Computed values

Formula & Space group & Theory & Heat of formation [eV/atom] \\
\hline
GaAuO$_3$ & C2/c & DFT-PBE & -0.81 \\